crystal	system	method	remark	barrier to domain-wall motion in the defect-free reference, same wall area [eV]
polar orthorhombic Pca2₁ Hf0.5Zr0.5O2 with Y on an Hf site paired with a vacant O site at the 180° domain wall on (100)	with the tetragonal pattern reversed and the polar layers in register, cations ordered in planes that alternate along c, charge +1, defect at (0, 0, 0) and (0.25, -0.25, 0.25) of the non-polar parent's cell, 3-fold O site, one defect per 51 Å² of wall, wall moving with oxygen crossing the cation plane	HSE06 on r²SCAN+rVV10 geometries	not checked against measurements	0.106